First-principles data

InMe3 adsorbed on bare Ru(10-10), coverage 1.09 per nm², reacted: split into InCH3 (on Ru) and 2 × CH3 (on Ru), 2 In-C bonds opened; r²SCAN+rVV10; shortest bond from adsorbate In to surface Ru: 2.77 Å; shortest bond from adsorbate C to surface Ru: 2.12 Å; shortest bond from adsorbate H to surface Ru: 1.98 Å
NiAl (Pm-3m), Re migration by the vacancy mechanism, on Ni's site, paired with a vacancy of Ni; RPBE on r²SCAN geometries (remark: not checked against measurements; activation energies built on it missed their lab check); migration barrier (in all three dimensions): 3.34 eV; top of the highest hop in which the guest moves (above the lowest guest-vacancy pair): 3.34 eV
aqueous Hf-O scission with F⁻ as the etching species (Hf(OH)3-OHf(OH)3 cluster for HfO2), 1 M etchant, 2 more waters treated explicitly, bond from the metal to the incoming group forms first; ωB97M-V/SMD//B3LYP-D4 (remark: this method missed its lab check; includes the metal's uptake of water; the metal may hold too few waters; forms with a further bridge, which can be much lower, were left out); electronic energy of the product complex relative to the separated reactants: -138.6 kJ/mol
Al2Ti (Cmmm), titanium vacancy paired with the oxygen interstitial, with lattice parameters ordered a < b; PBEsol (remark: not checked against measurements); formation energy relative to that of O's most stable site (extreme Al-rich limit, where a native defect costs no energy): 0.15 eV; formation energy relative to that of O's most stable site (extreme Ti-rich limit, where a native defect costs no energy): 1.61 eV; formation energy relative to that of O's most stable site (chemical potentials midway between their two extremes): 0.88 eV
amorphous In-Zn oxide (In:Zn = 1:5), O atom (bonded to 4 Zn; 2.92 Å from the defect) at interstitial H (charge -1; as a hydroxyl; nearest metals Zn at 2.4 Å, Zn at 2.4 Å, Zn at 2.7 Å, Zn at 2.7 Å and Zn at 3.0 Å); LAK on r²SCAN geometries (remark: such values missed their lab check; a learned potential made the glass; it may ionize in a larger cell; metals trap two of the electrons, and in HSE06 such forms are almost never as stable as charge +1; includes a lasting rearrangement of the glass); quadrupole coupling C_Q of ¹⁷O: -2.29 MHz
gas-phase dissociative electron attachment e⁻ + AsMe2(OSiMe3) → AsMe(OSiMe3) + CH3⁻; B2GP-PLYP-D3(BJ)//ωB97X-D3(BJ) (remark: not checked against measurements); thermochemical threshold energy at 0 K: 2.70 eV
α-cristobalite SiO2(101) surface with 4.9 single silanol groups/nm², reaction O-GaMe2* + N2O → O-GaMe(OMe)* + N2 (oxidant's insertion; following O-H* + GaMe3 → O-GaMe2* + CH4; the grafted Ga is bonded to one O and one OH of the surface), 1.63 nm² supercell; transition-state theory on HSE06-D3(BJ)//r²SCAN+rVV10 with a CCSD(T) cluster correction (remark: not checked against measurements); log10 of the rate of crossing the barrier in s⁻¹ (from the gas at 1 Torr, per free site, 100 °C): -21.9; log10 of the rate of crossing the barrier in s⁻¹ (from the gas at 1 Torr, per free site, 200 °C): -16.6; log10 of the rate of crossing the barrier in s⁻¹ (from the gas at 1 Torr, per free site, 300 °C): -13.2; log10 of the rate of crossing the barrier in s⁻¹ (from the gas at 1 Torr, per free site, 400 °C): -10.7; log10 of the rate constant of crossing the barrier in s⁻¹ (from the adsorbed state, 100 °C): -15.2; log10 of the rate constant of crossing the barrier in s⁻¹ (from the adsorbed state, 200 °C): -9.4
shorted capacitor of tetragonal (P4mm) PbZr0.5Ti0.5O3 (001) between Ru(0001) electrodes, 11 cation planes thick, ending in (Zr,Ti)O2, ordered alloy, hcp Ru strained to fit the film, abrupt single-domain model, at the interface that the polarization points away from; r²SCAN+rVV10 (remark: not checked against measurements); distance from the film's outermost cations to the electrode's first plane: 2.48 Å; buckling of the electrode's first plane: 0.24 Å; Bader charge of the nearer half of the electrode: 2.59 e/nm²; mean Bader charge of the film's outermost O: -1.20 e; greatest height of the film's O beyond its outermost cations: 0.68 Å